DFT results

Compound, Space group, System, Method, Remark, Result
cubic CdS (cadmium sulfide), No. 216, "under uniaxial tension along [100], all other stress components relaxed", r²SCAN, -, volume change at 1% tensile strain 0.1 %; volume change at 2.5% tensile strain 0.3 %; volume change at 5% tensile strain 0.6 %; volume change at 7.5% tensile strain 0.9 %; volume change at 10% tensile strain 1.2 %; volume change at 12.5% tensile strain 1.6 %
cubic RuSi (ruthenium silicide), No. 221, "shear plane (110), shear direction [1-11], remaining stresses zero", r²SCAN, past the first instability in r2SCAN, change in volume when sheared to 14% strain 1.6 %; change in volume when sheared to 17.5% strain 2.3 %; change in volume when sheared to 19.8% strain 2.8 %; change in volume when sheared to 21% strain 3.1 %; change in volume when sheared to 22.8% strain 3.4 %; change in volume when sheared to 24.5% strain 3.8 %
cubic AlAs (aluminum arsenide), No. 216, "shear plane (110), shear direction [1-10], remaining stresses zero", r²SCAN, -, change in volume when sheared to 21% strain -1.5 %; change in volume when sheared to 24.5% strain -2.1 %; change in volume when sheared to 28% strain -2.8 %; change in volume when sheared to 31.5% strain -3.7 %; change in volume when sheared to 35% strain -4.6 %; change in volume when sheared to 38.5% strain -5.8 %
hexagonal TaN (tantalum nitride), No. 187, "WC-type crystal, [0001] shear loading on (11-20), cell otherwise free to relax", r²SCAN, -, change in volume when sheared to 1.4% strain 0.0 %; change in volume when sheared to 3.5% strain 0.1 %; change in volume when sheared to 7% strain 0.5 %; change in volume when sheared to 10.5% strain 1.0 %; change in volume when sheared to 14% strain 1.8 %
hexagonal Ge, No. 194, "hexagonal-diamond structure, in tension along [0001], other stresses relaxed", r²SCAN, -, volume change at 1% tensile strain 0.8 %; volume change at 2.5% tensile strain 2.0 %; volume change at 5% tensile strain 4.1 %; volume change at 7.5% tensile strain 6.2 %; volume change at 10% tensile strain 8.5 %; volume change at 12.5% tensile strain 10.6 %
PtAl2, Fm-3m, "fluorite-type structure, in uniaxial strain normal to (100), lateral lattice held", r²SCAN, -, volume change at 18% tensile strain 18.0 %; volume change at 21% tensile strain 21.0 %; volume change at 24% tensile strain 24.0 %
cubic NiAl intermetallic, No. 221, "under uniaxial tension along [210], all other stress components relaxed", r²SCAN, -, volume change at 15% tensile strain 3.8 %; volume change at 17.5% tensile strain 4.4 %; volume change at 20% tensile strain 5.0 %; volume change at 22.5% tensile strain 5.9 %; volume change at 25% tensile strain 6.6 %; volume change at 27.5% tensile strain 7.7 %
NaCl, Fm-3m, "in shear on (110) along [1-10], other stresses relaxed", r²SCAN, past the first instability in r2SCAN, change in volume when sheared to 20.1% strain 6.9 %; change in volume when sheared to 21% strain 7.4 %; change in volume when sheared to 22.4% strain 8.3 %; change in volume when sheared to 24.5% strain 9.6 %; change in volume when sheared to 28% strain 11.8 %
NbN, Fm-3m, "in compression along [100], other stresses relaxed", r²SCAN, "in r2SCAN the structure is unstable, or nearly so, even before it's strained", (V − V0)/V0 at 12% strain in compression -6.4 %; (V − V0)/V0 at 14% strain in compression -6.9 %; (V − V0)/V0 at 16% strain in compression -7.6 %; (V − V0)/V0 at 18% strain in compression -7.2 %; (V − V0)/V0 at 20% strain in compression -6.5 %; (V − V0)/V0 at 22% strain in compression -5.7 %